Simulation summary

[PBEsol on HSE06 bands + SOC] AlB₂P₂As (I4̄m2, #119), +2% (001) biaxial strain: electron mobility μ⊥ (perpendicular to the strained plane, T = 300 K) = 22.12 cm² V⁻¹ s⁻¹, one-third of the trace of the hole mobility tensor at 300 K = 899.6 cm² V⁻¹ s⁻¹, hole mobility at 300 K averaged over directions in the strained plane = 927.1 cm² V⁻¹ s⁻¹, μp normal to the strained plane at 300 K = 844.5 cm² V⁻¹ s⁻¹